* (111)-oriented polar orthorhombic Hf0.5Zr0.5O2 (space group Pca2_1) between short-circuited (0001)-oriented ruthenium electrodes, 6 cation planes thick, ordered alloy, hcp Ru strained to fit the film, abrupt single-domain model, polarization counted from cubic fluorite, polarized from bottom to top, with one added O atom just under cation plane 2 from the bottom (by its place in the cubic fluorite), one per 45 Å², neutral cell: PBEsol with a finer k-mesh on r²SCAN+rVV10 geometries (remark: not checked against measurements; the defect is spread over several sites) formation energy of the added O (relative to O2 at 0 K, uncorrected) -1.80 eV